DFT results

formula, space group, functional, result
NaPbVCl6, #149, r²SCAN+U+rVV10, calculated direct gap E_g^dir 1.61 eV; calculated band gap including spin-orbit coupling 1.51 eV
Y2PdPt3Si4, P-4m2, r2SCAN, B_0 163 GPa
Ti4PtZn3, #51, r2SCAN, minimum Ti–Zn interatomic distance 2.73 Å; minimum Ti–Pt interatomic distance 2.77 Å
Na3YbCl6, #146, r²SCAN+rVV10 shifted to the HSE06 gap, photon energy hν at the 1 per micron onset of direct absorption 3.74 eV; calculated optical absorption onset relative to E_g 0.04 eV; photon energy hν at the 10 per micron onset of direct absorption 3.92 eV; 589 nm absorption coefficient due to k-conserving transitions 0.00 per μm; maximum theoretical PV efficiency for a 0.5-micrometer-thick absorber (direct absorption only) 0.4 %